r2SCAN meta-GGA run on diamond cubic Si (Fd-3m), interstitial Na, charge +1, Td symmetry, atom: the defect's Na, with 10 Si as neighbours (remark: may depend on the cell's size and k-points) finished: highest single-atom vibrational wavenumber with all other atoms frozen = 322 cm⁻¹, ν̃_E (intermediate-stiffness axis, all other atoms fixed) = 322 cm⁻¹, lowest principal Einstein frequency of the atom with the rest of the lattice held fixed = 321 cm⁻¹
r²SCAN on HSE06 geometries run on cubic Y2O3 (Ia-3), Sn atom occupying an Y lattice site, charge -2, spin 1/2, on the Y site with 6 O at a mean 2.28 Å, about C3 symmetry, nucleus: Y with 6 O at 2.21 to 2.36 Å, 3.56 Å from the atom with the most spin, mean of 3 alike (remark: this charge is never the stable one) finished: Voronoi spin population of the atom = 0.061 electrons
r²SCAN on HSE06 geometries run on diamond (C), substitutional N dopant next to a substitutional S dopant, charge 0, spin 1/2, about Cs symmetry, nucleus: N with 3 C at 1.44 to 1.45 Å, part of the defect, 2.13 Å from the atom with the most spin (remark: this charge is never the stable one) finished: ¹⁴N nuclear quadrupole coupling constant = -8.46 MHz, Voronoi spin population of the atom = 0.015 electrons
r²SCAN+rVV10//rev-vdW-DF2 run on N2H4* → NH2NH* + H* on EtCp-precovered Ru(10-15) (1.8 EtCp/nm²), 1.69 nm² cell (remark: the same calculation in rev-vdW-DF2 missed its lab check on clean surfaces' barriers; the clean surface's cell may differ in width) finished: E_TS(covered) − E_TS(clean), both relative to the gas phase = 0.59 eV